Simulation summary

AgPAsN (space group C2); r2SCAN; a-axis length: 7.979 Å; lattice parameter b: 8.605 Å; c-axis lattice parameter: 4.959 Å; ρ$_{calc}$: 5.671 g/cm³; average nearest-neighbor distance: 2.031 Å
Hf$_{2}$Zr$_{2}$O (space group P4/mmm); r2SCAN; a-axis length: 4.565 Å; ρ$_{calc}$: 10.00 g/cm³; average nearest-neighbor distance: 2.433 Å
Ti5Zn2Al (space group I4/mmm); r2SCAN; a-axis length: 3.991 Å; c-axis lattice parameter: 15.96 Å; ρ$_{calc}$: 5.187 g/cm³; average nearest-neighbor distance: 2.797 Å
NbMoRuCo (space group F-43m), +1.2% uniaxial strain along [111]; PBEsol; a-axis length: 6.083 Å; ρ$_{calc}$: 10.30 g/cm³; average nearest-neighbor distance: 2.601 Å; smallest first-neighbour distance of molybdenum: 2.598 Å; maximum first-shell Mo–neighbour separation r$_{max}$: 2.745 Å; average lateral strain: -0.497 %